Computed values

Ti2Zn in R3m, No. 160
functional: r²SCAN+D4
net magnetic moment μ: 0.00 Bohr magnetons per atom

In2HfI6 in P-31m, No. 162
functional: LDA
net magnetic moment μ: 0.00 Bohr magnetons per atom

LuPt2Sn2 in P6_3/mmc, No. 194
functional: r2SCAN
net magnetic moment μ: 0.00 Bohr magnetons per atom

MnVO3 in R-3, No. 148
functional: r2SCAN
net magnetic moment μ: 0.00 Bohr magnetons per atom